Simulation summary

Crystal, Symmetry, Case, measured, Theory, Remark, Result
GaAl2N3, Imm2, "(001) biaxial strain, ε = -2%", -, PET-MAD-S 1.6+D3(BJ) (machine-learned potential), -, mean κ_lat (T = 300 K) 126.5 W/m-K; average lattice thermal conductivity of the isotopically pure crystal at 300 K 133.8 W/m-K
Ba2ZrSnO6, Fm-3m, under 4 GPa, -, PET-MAD-S 1.6+D3(BJ) (machine-learned potential), -, mean κ_lat (T = 300 K) 11.37 W/m-K; average lattice thermal conductivity of the isotopically pure crystal at 300 K 11.54 W/m-K
In2Ga3AlAs6, Pmm2, -, -, PET-MAD-S 1.6 (machine-learned potential), -, mean κ_lat (T = 300 K) 16.34 W/m-K; average lattice thermal conductivity of the isotopically pure crystal at 300 K 16.45 W/m-K
RbAsTe2, R3m, -, -, DFT (PBEsol), doubtful, mean κ_lat (T = 300 K) 1.459 W/m-K; basal-plane (⊥ c) lattice thermal conductivity at T = 300 K 1.640 W/m-K; c-axis component of the lattice thermal conductivity tensor at 300 K 1.098 W/m-K; average lattice thermal conductivity of the isotopically pure crystal at 300 K 1.464 W/m-K
t-hafnium oxide, -, "(110) biaxial strain, ε = -1.5%", "unstrained HfO2 (monoclinic, P21/c): thermal conductivity 1.14 W/(m K); unstrained HfO2 (phase not stated): thermal conductivity 1.1 W/(m K) (298 K)", PET-OMAD-S (machine-learned potential), -, mean κ_lat (T = 300 K) 5.362 W/m-K; basal-plane (⊥ c) lattice thermal conductivity at T = 300 K 5.915 W/m-K; c-axis component of the lattice thermal conductivity tensor at 300 K 4.256 W/m-K; average lattice thermal conductivity of the isotopically pure crystal at 300 K 5.368 W/m-K
Mg5ZnO6, P-6m2, at 2 GPa, -, PET-OMat-S (machine-learned potential), -, mean κ_lat (T = 300 K) 28.23 W/m-K; basal-plane (⊥ c) lattice thermal conductivity at T = 300 K 26.19 W/m-K; c-axis component of the lattice thermal conductivity tensor at 300 K 32.32 W/m-K; average lattice thermal conductivity of the isotopically pure crystal at 300 K 29.41 W/m-K
SrMg2As2, P-3m1, +3% uniaxial strain along [0001], -, PET-OMAD-S (machine-learned potential), -, mean κ_lat (T = 300 K) 5.461 W/m-K; basal-plane (⊥ c) lattice thermal conductivity at T = 300 K 5.519 W/m-K; c-axis component of the lattice thermal conductivity tensor at 300 K 5.346 W/m-K; average lattice thermal conductivity of the isotopically pure crystal at 300 K 5.516 W/m-K
GaAl2P3, C222, -, -, PET-OMAD-S (machine-learned potential), -, mean κ_lat (T = 300 K) 30.82 W/m-K; average lattice thermal conductivity of the isotopically pure crystal at 300 K 31.34 W/m-K
Rb2HgO2, I4/mmm, -2% biaxial strain in the (110) plane, -, PET-OMat-S+D3(BJ) (machine-learned potential), -, mean κ_lat (T = 300 K) 1.980 W/m-K; basal-plane (⊥ c) lattice thermal conductivity at T = 300 K 1.544 W/m-K; c-axis component of the lattice thermal conductivity tensor at 300 K 2.853 W/m-K; average lattice thermal conductivity of the isotopically pure crystal at 300 K 1.986 W/m-K
YNbO4, I41/amd, -, -, DFT (PBEsol), -, mean κ_lat (T = 300 K) 3.207 W/m-K; basal-plane (⊥ c) lattice thermal conductivity at T = 300 K 3.079 W/m-K; c-axis component of the lattice thermal conductivity tensor at 300 K 3.463 W/m-K; average lattice thermal conductivity of the isotopically pure crystal at 300 K 3.208 W/m-K
ordered Mg0.5Zn0.5Te, P-4m2, superlattice period 2 + 2, -, r2SCAN meta-GGA, -, mean κ_lat (T = 300 K) 10.87 W/m-K; basal-plane (⊥ c) lattice thermal conductivity at T = 300 K 11.72 W/m-K; c-axis component of the lattice thermal conductivity tensor at 300 K 9.155 W/m-K; average lattice thermal conductivity of the isotopically pure crystal at 300 K 11.26 W/m-K
AlN, Fm-3m, -, "AlN (wurtzite, P63mc): thermal conductivity 2.5 W/(cm K) (single crystal, 300 K)", r2SCAN meta-GGA, -, mean κ_lat (T = 300 K) 80.85 W/m-K; average lattice thermal conductivity of the isotopically pure crystal at 300 K 80.91 W/m-K
zinc blende beryllium oxide, -, under 4 GPa, BeO (P63mc) at ambient pressure: thermal conductivity 240 W/(m K) (99.5% pure ceramic), DFT (PBEsol), -, mean κ_lat (T = 300 K) 450.8 W/m-K; average lattice thermal conductivity of the isotopically pure crystal at 300 K 461.7 W/m-K
PbGe, Imm2, -, -, PET-OMAD-S (machine-learned potential), "metallic, and in good metals electrons carry most of the heat; the lattice part leaves out scattering by electrons, so may be too high", mean κ_lat (T = 300 K) 4.079 W/m-K; average lattice thermal conductivity of the isotopically pure crystal at 300 K 4.111 W/m-K
ordered Sn0.5Ge0.5O2, I-4m2, -, -, PET-OMat-S (machine-learned potential), -, mean κ_lat (T = 300 K) 9.281 W/m-K; basal-plane (⊥ c) lattice thermal conductivity at T = 300 K 9.110 W/m-K; c-axis component of the lattice thermal conductivity tensor at 300 K 9.623 W/m-K; average lattice thermal conductivity of the isotopically pure crystal at 300 K 9.383 W/m-K
Al3As2Sb, Imm2, "(010) biaxial strain, ε = +3%", -, PET-OMat-S (machine-learned potential), -, mean κ_lat (T = 300 K) 30.24 W/m-K; average lattice thermal conductivity of the isotopically pure crystal at 300 K 30.76 W/m-K